With PBE+D3(BJ), we obtain for AlBN2 [No. 187] (at 1.5 GPa) a V/N of 12 Å³/atom. Calculations on SnMgS2 [No. 107] with PBE+D3(BJ) yield a ρ of 4.085 g/cm³, a mean NN distance of 2.512 Å, a cell length a of 3.845 Å, a c-axis lattice parameter of 11.39 Å and a Mg-site bond length averaged over the 3 nearest neighbours of 2.624 Å. With PBEsol, we obtain for ScGaSb2 [No. 156] a ρ of 4.707 g/cm³, a mean NN distance of 2.714 Å, a cell length a of 4.391 Å, a c-axis lattice parameter of 15.13 Å and a Sb-site bond length averaged over the 4 nearest neighbours of 2.743 Å. With LAK, we obtain for Si7Ge3Sn4 [No. 160] (at 1.5 GPa) (remark: doubtful) a D(E) averaged from about 0.4 eV below to about 0.4 eV above EF of 0.079 states/eV per atom. With SCAN, we obtain for Hg3SeTe2 [No. 156] a calculated bandgap energy of 0.0 eV. With PBE, we obtain for Ba2HgFeS4 [No. 123] ((110) plane strained biaxially by +0.5%) a magnetic moment of 0.4 μB/atom. Calculations on Ga2AlN3 [No. 156] ((0001) plane strained biaxially by -1.5%) with PBEsol yield a cell length a of 3.111 Å, a c-axis lattice parameter of 15.48 Å, a ρ of 5.334 g/cm³, a mean NN distance of 1.907 Å, a minimum first-shell coordination distance d_min of Al of 1.892 Å and a largest Al–ligand distance in the first coordination shell of 1.896 Å. Calculations on tetragonal PbTiO3 [No. 99] (at 4 GPa) with AM05 yield a calculated bandgap energy of 1.6 eV. With r2SCAN, we obtain for zircon-type LuVO4 [I41/amd] (+3% uniaxial strain along [001]) a lowest zone-centre optic mode frequency (negative when imaginary) of 97.85 cm⁻¹. With PBE+D3(BJ), we obtain for ordered W0.75Mo0.25SSe [No. 25] ((010) plane strained biaxially by +1%) a cell length a of 3.245 Å, a unit-cell parameter b of 12.41 Å, a c-axis lattice parameter of 5.621 Å, a ρ of 8.005 g/cm³, a mean NN distance of 2.476 Å and a minimum first-shell coordination distance d_min of W of 2.428 Å. Calculations on KSbN2O8 [R-3] with PBE yield a calculated bandgap energy of 2.2 eV. Calculations on SnSi6C7 [No. 160] ((0001) plane strained biaxially by +3%) with PBEsol yield a V/N of 12 Å³/atom.